Fe3CrSb2(PO4)6 (R3, No. 146) / r2SCAN+U / effective mass of holes in the a–b plane 18 m_0 / effective mass of holes in the c direction 24 m_0
LuAsP4 (P21/m, No. 11) / r²SCAN / hole effective mass at 17 degrees from the crystallographic a direction 0.67 m_0 / effective hole mass parallel to b 0.79 m_0 / mh at 17° to the (001) plane normal 1.1 m_0
Rb4Y3ScS8 (R-3m) / r2SCAN+rVV10 / effective mass of holes in the a–b plane 0.63 m_0 / effective mass of holes in the c direction 4.5 m_0
Mg3Al14O24 (Cm, No. 8) / r²SCAN / effective hole mass parallel to b 4.9 m_0 / effective hole mass along a direction tilted 2° from the c axis 33 m_0
NaCr(SeO4)2 (C2/m, No. 12) / r²SCAN / hole effective mass along the a axis 4.1 m_0 / effective hole mass parallel to b 9.2 m_0
NaCu(CO3)2 (R-3, No. 148) / r²SCAN / effective mass of holes in the a–b plane 2.8 m_0
C16H16N2O10Zn (P1, No. 1) / r2SCAN+rVV10 / hole effective mass mh* at 6° from [010] 9.0 m_0 / mh at 11° to the (001) plane normal 25 m_0
YCuSnTe3 (Cmcm, No. 63) / r2SCAN+rVV10 / hole effective mass along the a axis 0.36 m_0 / effective hole mass parallel to b 0.71 m_0 / effective mass of holes in the c direction 1.3 m_0
K3Bi3US8 (R-3m, No. 166) / r2SCAN+rVV10 / effective mass of holes in the a–b plane 14 m_0
Fr2AuCl5 (I4mm) / r2SCAN+rVV10 / effective mass of holes in the a–b plane 4.0 m_0 / effective mass of holes in the c direction 1.4 m_0
Sr3Pb3SnS8 (R-3m, No. 166) / r2SCAN+rVV10 / effective mass of holes in the a–b plane 0.74 m_0 / effective mass of holes in the c direction 0.40 m_0
Ba3MnO5 (I4/mcm, No. 140) / r2SCAN+U / effective mass of holes in the a–b plane 5.0 m_0 / effective mass of holes in the c direction 1.5 m_0
AlHBr4 (C2/c, No. 15) / r2SCAN+rVV10 / hole effective mass at 2 degrees from the crystallographic a direction 1.0 m_0 / mh at 2° to the (001) plane normal 2.4 m_0 / effective hole mass parallel to b 42 m_0
HoAgSe2 (P212121) / r²SCAN / effective hole mass parallel to b 0.46 m_0 / effective mass of holes in the c direction 0.60 m_0 / hole effective mass along the a axis 0.87 m_0
CuVS3 (Pnma) / r²SCAN / hole effective mass along the a axis 0.85 m_0 / effective hole mass parallel to b 0.94 m_0 / effective mass of holes in the c direction 3.1 m_0
C16H14INO (P21, No. 4) / r2SCAN+rVV10 / hole effective mass at 11 degrees from the crystallographic a direction 6.9 m_0 / mh at 11° to the (001) plane normal 28 m_0